Formula & Symmetry & Method & Remark & Result \\
\hline
Sr4SSe3 & P4/mmm & PET-OMAD-S (machine-learned potential) & - & VRH shear modulus G 28.53 GPa; VRH Young's modulus 71.23 GPa; stiffness matrix element C11 83.05 GPa; stiffness matrix element C12 41.60 GPa; stiffness matrix element C13 16.71 GPa; stiffness matrix element C33 108.2 GPa \\
LaScCuSi2 & I-4m2 & PET-MAD-S 1.6 (machine-learned potential) & - & VRH shear modulus G 44.06 GPa; VRH Young's modulus 111.3 GPa; stiffness matrix element C11 136.6 GPa; stiffness matrix element C12 63.17 GPa; stiffness matrix element C13 46.95 GPa; stiffness matrix element C33 122.5 GPa \\
NbRh2Hg & I4/mmm & SevenNet-l3i5 (machine-learned potential) & doubtful: it relaxed to a cell whose proportions differ from the given one's by over 8% & VRH shear modulus G 31.81 GPa; VRH Young's modulus 90.36 GPa; stiffness matrix element C11 219.7 GPa; stiffness matrix element C12 152.9 GPa; stiffness matrix element C13 193.4 GPa; stiffness matrix element C33 224.1 GPa \\
MgPb2SnSe4 & C2/m & PET-OMat-S (machine-learned potential) & - & VRH shear modulus G 23.14 GPa; VRH Young's modulus 59.93 GPa; Hill-averaged Poisson ratio 0.295; isotropic aggregate VP 3.458 km s⁻¹; speed of sound (shear waves, polycrystal) 1.864 km s⁻¹; Debye temperature (elastic) 205.9 K \\
Sr4SbAs & P4/mmm & PET-OMat-S (machine-learned potential) & - & VRH shear modulus G 14.72 GPa; VRH Young's modulus 37.96 GPa; stiffness matrix element C11 47.97 GPa; stiffness matrix element C12 28.80 GPa; stiffness matrix element C13 13.17 GPa; stiffness matrix element C33 64.22 GPa \\
MnInAl & P4_2/mmc & DFT-r2SCAN & not the ground state; doubtful & VRH shear modulus G 42.88 GPa; VRH Young's modulus 105.5 GPa; stiffness matrix element C11 145.1 GPa; stiffness matrix element C12 3.04 GPa; stiffness matrix element C13 35.78 GPa; stiffness matrix element C33 151.4 GPa \\
Cs3NaMoWO8 & P3m1 & LC-ωPBE & - & VRH shear modulus G 9.88 GPa; VRH Young's modulus 25.96 GPa; highest Γ-point phonon frequency of the simulation cell 990.2 cm-1; mixing energy relative to Cs3NaMo2O8 and Cs3NaW2O8 in the P-3m1 structure 0.044 meV atom⁻¹; Hill-averaged Poisson ratio 0.313; isotropic aggregate VP 2.781 km s⁻¹ \\
Ta2NbCN2 & Pm & PET-OMAD-S (machine-learned potential) & - & VRH shear modulus G 159.4 GPa; VRH Young's modulus 402.7 GPa; Hill-averaged Poisson ratio 0.263; isotropic aggregate VP 6.448 km s⁻¹; speed of sound (shear waves, polycrystal) 3.658 km s⁻¹; Debye temperature (elastic) 536.6 K \\
Sc3InAl2N6 & P3m1 & PET-OMAD-S (machine-learned potential) & - & VRH shear modulus G 140.5 GPa; VRH Young's modulus 345.7 GPa; stiffness matrix element C11 421.0 GPa; stiffness matrix element C12 125.5 GPa; stiffness matrix element C13 93.62 GPa; stiffness matrix element C33 457.2 GPa \\
Ga5P2As2Sb & Imm2 & PET-OMAD-S (machine-learned potential) & - & VRH shear modulus G 37.11 GPa; VRH Young's modulus 93.67 GPa; Hill-averaged Poisson ratio 0.262; estimated Vickers hardness (empirical correlation) 5.604 GPa; isotropic aggregate VP 4.799 km s⁻¹; speed of sound (shear waves, polycrystal) 2.725 km s⁻¹ \\
Sr6SnSiNF & F-43m & SevenNet-0+D3(BJ) (machine-learned potential) & - & VRH shear modulus G 18.25 GPa; VRH Young's modulus 46.61 GPa; stiffness matrix element C11 62.65 GPa; stiffness matrix element C12 20.88 GPa; stiffness matrix element C44 16.68 GPa; Hill-averaged Poisson ratio 0.277 \\
CdHgZn2S4 & P-42m & PET-OMat-S+D3(BJ) (machine-learned potential) & - & VRH shear modulus G 23.04 GPa; VRH Young's modulus 61.91 GPa; stiffness matrix element C11 82.39 GPa; stiffness matrix element C12 55.58 GPa; stiffness matrix element C13 57.89 GPa; stiffness matrix element C33 87.37 GPa \\